Formula; Space group; System; Functional; Remark; Result
ScV2Ga4; I4/mmm; (101) surface, ending in 2 Ga over V; r2SCAN; -; surface formation energy 1.52 J m⁻²
chalcopyrite MgSnAs2; -; As_Sn, in the growth that favours it most; r2SCAN+rVV10 with HSE06 band edges; -; "defect formation energy at the valence band maximum (q = +1) 0.45 eV; defect formation energy at the valence band maximum (q = 0) 1.31 eV; defect formation energy at the valence band maximum (q = -1) 2.60 eV"
Ca2Sb2S5 (001) surface; P21/c; Sb termination above S, Sb and S; r2SCAN+rVV10; -; calculated surface bandgap Eg 1.75 eV
1T-zirconium disulfide; P-3m1; Nb_Zr, in the growth that favours it most; r2SCAN+rVV10 with HSE06 band edges; -; "defect formation energy at the valence band maximum (q = +1) -0.35 eV; defect formation energy at the valence band maximum (q = 0) 0.77 eV; defect formation energy at the valence band maximum (q = -1) 2.17 eV"
4H-SiC; P63mc; Ta on C's site, site 2a at 0 0 0.19; r2SCAN with HSE06 band edges; -; "(+/0) charge transition level above the VBM 2.36 eV; (+/0) charge transition level below the CBM 0.78 eV"
Ge0.756Sn0.244Te; Fm-3m; random alloy; r2SCAN+rVV10; The cell didn't keep the structure that is given, since the atoms of one kind of site moved 0.16 Å together, so its values are those of a distorted form; "ΔH_mix -4.0 meV per atom; interaction parameter Ω -0.043 eV per shared site; D_calc 6.17 g/cc; unit-cell volume increase over the Vegard value 3.6 %"
LaRhGe3 (001) surface; I4mm; La termination above Ge; r2SCAN; -; workfunction 2.62 eV
MgZn7O8; P3m1; (11-20) surface, ending in MgZn3O4 over Zn4O4, from the bulk band edges; r2SCAN; -; ionization energy 5.92 eV
Al2Mo3O12; Pbcn; interstitial H; r2SCAN with HSE06 band edges; -; "E_ZPL (hole capture, initial charge 0) 3.85 eV; reorganisation energy λ for hole capture by a centre of charge 0 1.19 eV; ⟨ħω⟩ (h⁺ capture, initial q = 0) 81 meV; HR factor S, lower limit (h⁺ capture, charge state 0) 14.8; classical barrier height Eb for nonradiative h⁺ capture at q = 0 1.48 eV; emission peak energy for radiative hole capture in charge state 0 2.66 eV"
Rb3Pr3P4S16; P-1; Pr_i, in the growth that favours it most; r2SCAN+rVV10 with HSE06 band edges; further charges may be stable; defect formation energy at the valence band maximum (q = -3) 12.47 eV
Ta2Cr2C3; C2/m; neutral V_C, site 4i at 0.24 0 0.75, C-rich; r2SCAN; -; defect formation energy 1.71 eV
SrBi2B4O10 (01-1) surface; P-1; O termination above O and Bi; r2SCAN; -; "filled surface-state position with respect to the VB maximum 0.45 eV; mean in-plane tensile surface stress 0.0 N/m"
FeIn(AsO4)2; I-4m2; (101) surface, ending in Fe over 2 O, from the bulk band edges; HSE06; -; ionization energy 8.83 eV
Ga7BN8; Cm; N_Ga, site 4b at 0.27 0.25 0.51; DD-RSH-CAM; further charges may be stable; FWHM at 300 K of the luminescence from hole capture by a centre of charge 0 0.53 eV
wurtzite GaN; P63mc; Be on Ga's site next to S on N's site; r2SCAN; -; "lowest energy found relative to the nearest-neighbour configuration for defects 3.23 Å apart in charge state 0 0.83 eV; lowest energy found relative to the nearest-neighbour configuration for defects 3.73 Å apart in charge state 0 0.80 eV; lowest energy found relative to the nearest-neighbour configuration for defects 3.74 Å apart in charge state 0 0.78 eV; lowest energy found relative to the nearest-neighbour configuration for defects 4.54 Å apart in charge state 0 0.74 eV"
anhydrite (calcium sulfate); -; O_i, in the growth that favours it most; r2SCAN with HSE06 band edges; -; formation energy (EF = Eg/2) 2.92 eV